RbLi3Ga4H4 (Pm)
functional: hybrid DFT (HSE06)
calculated minimum direct band gap: 0.751 eV

triclinic ordered CsInAs0.75P0.25 (P1, no. 1)
functional: DFT (LDA)
remark: doubtful
orientationally averaged effective hole mass (harmonic average): 1.041 m_e

tetragonal lanthanum ruthenium iron silicide LaRuFeSi2 (I-4m2, no. 119)
functional: PET-OMat-S (machine-learned potential)
B0: 113 GPa

monoclinic potassium lithium lead sulfide KLiPb2S3 (Cm, no. 8)
functional: DFT-PBEsol
crystal density: 4.340 g/cm³
avg. NN distance rNN: 2.590 angstrom
lattice constant a: 13.77 angstrom
length of lattice vector b: 4.203 angstrom
interaxial angle β in the conventional cell: 106.9 deg
⟨d⟩ from the K site to its 4 NNs: 3.042 angstrom

rhombohedral ordered Mg0.6Zn0.4S0.2Te0.8 (R3m, no. 160)
functional: PET-OMAD-S (machine-learned potential)
B0: 41 GPa

monoclinic CGeSi3 (C2/m, no. 12)
functional: MACE-MPA-0 (machine-learned potential)
remark: without LO-TO splitting
highest phonon wavenumber at q = 0 (without LO–TO splitting): 740 cm-1

tetragonal intermetallic BaCdPt (P4/nmm, no. 129), +2.4% equibiaxial strain in (001)
functional: DFT-PBEsol
atomic volume: 26.8 A^3/atom

Ba2AcLaO4I2 (Cm)
functional: MACE-MPA-0 (machine-learned potential)
Voigt–Reuss–Hill shear modulus: 15.26 GPa
VRH-averaged elastic modulus E: 39.26 GPa
max. Γ phonon freq. (computed cell): 500.1 cm-1
energy relative to the Amm2 ordering with 53% unlike pairs: 2.263 meV per atom
Poisson's ratio (Voigt–Reuss–Hill average): 0.286
aggregate compressional wave velocity VP: 2.980 km s⁻¹

trigonal Ge4Si5C3 (P3m1, no. 156)
functional: DFT (LDA)
DOS near EF (about ±0.4 eV): 0.133 states/eV per atom

Fe2Co4AlSi (P4/nmm)
functional: DFT (r2SCAN)
DOS near EF (about ±0.4 eV): 0.197 states/eV per atom
electron spin polarization in an energy window around EF: 69.91 %
maximum local spin moment: 3.001 μB

orthorhombic AgNCO (Cmcm, no. 63)
functional: rVV10
atomic volume: 15.3 A^3/atom

GaAl6P4As3 (R3m)
functional: DFT (r2SCAN)
ΔEf: -0.66 eV per atom

MgAlInPbO6 (R3)
functional: DFT (r2SCAN)
atomic volume: 11.4 A^3/atom

Na2Mg2AsP (P-4m2), on the lattice of Na2Cd2AsP
functional: DFT-PBEsol
orientationally averaged effective hole mass (harmonic average): 0.275 m_e

tetragonal intermetallic Ti6MoCu (I4/mmm, no. 139)
functional: DFT (LDA)
DOS near EF (about ±0.4 eV): 1.280 states/eV per atom

Xe (Fm-3m)
functional: HSE06+D3
me*: 0.45 m_e